Calculated properties

a bilayer of GaSe-type Ga2SeTe (Se-Ga-Ga-Te from the bottom) on GaSe-type Ga2SeTe (Te-Ga-Ga-Se from the bottom) in AbbA AbbA stacking, sites lettered from the bottom, anions in capitals by HSE06-D3(BJ) on r2SCAN+rVV10 geometries (remark: not checked against measurements; sensitive to the layer spacing, which this method didn't relax) => energy difference ΔE from the AbbA BccB stacking order 123.73 meV per unit cell
parallel bilayer of GaSe-type AlSe on GaSe with its upper layer shifted 1/6 of the cell's long diagonal from AbbA AbbA stacking, sites lettered from the bottom, anions in capitals, strained to a common lattice, AbbA BccB is at 1/3 by r2SCAN+rVV10 (remark: not checked against measurements) => energy difference ΔE from the AbbA BccB stacking order 38.83 meV per unit cell, vertical distance between the nearest atomic planes of adjacent layers 3.696 Å, potential step (top vacuum minus bottom vacuum) 19.9 mV
a parallel bilayer of GaS with its upper layer shifted 5/12 of the cell's long diagonal from AbbA AbbA stacking, at +2% biaxial strain, sites lettered from the bottom, anions in capitals, AbbA BccB is at 1/3 by r2SCAN+rVV10 (remark: not checked against measurements) => energy difference ΔE from the AbbA BccB stacking order 8.47 meV per unit cell, vertical distance between the nearest atomic planes of adjacent layers 3.234 Å, potential step (top vacuum minus bottom vacuum) -2.8 mV
a parallel bilayer of GaSe midway between AbbA BccB and AbbA CaaC stacking, at +2% biaxial strain, sites lettered from the bottom, anions in capitals by rev-vdW-DF2 in Quantum ESPRESSO on VASP's geometries (remark: not checked against measurements; sensitive to the choice of valence shells) => energy difference ΔE from the AbbA BccB stacking order 14.53 meV per unit cell